DFT results

LiBaSr2Sc2GaAs2O5 (I-4m2) / r2SCAN (remark: or more) / highest hole effective mass in any crystal direction 50 m0